Within r2SCAN, the (11-20) facet of AlCMoTi [#186] (4.5 Å film) is found to have a surface formation energy of 2.63 J/m2.

Hf substituting for Nb in NbMo4 [I4/m] (1 in 5) was studied in r2SCAN, where its energy of substitution equals 0.06 eV.

Within HSE06, Ag2Au4Sn3 [#12] is found to have a volume of 20.3 A^3/atom.

Ta at the vanadium position (Ta(V)) (9-fold site) in O7SrV3 [#59] (1 in 12) was studied in PBEsol, where its cell spin magnetic moment equals 10.03 Bohr magnetons and its maximum site-projected spin moment equals 0.710 Bohr magnetons.

A neutral F vacancy (4-fold site) in CaF2 [Pnma] (24-atom cell, Ca-rich) was studied in HSE06, where its defect formation enthalpy ΔHf equals 0.85 eV.

Within MACE-MPA-0 (machine-learned potential), Pd at the Pt position (Pd(Pt)) (site 1 of 7) in Al5Pt11 [#10] (1 in 22) is found to have an energy of substitution of 0.09 eV.

Within r2SCAN+SOC, Y at the La position (Y(La)) in LaPdZn [#157] (1 in 9) (remark: doubtful: it includes the strain energy of another functional's geometry) is found to have an energy of substitution of -0.10 eV.

Within HSE03, the (100) facet of ordered Mg0.5Zn0.5S [#31] (11.7 Å film) (remark: doubtful: it includes the strain energy of another functional's geometry) is found to have a surface formation energy of 0.48 J/m2.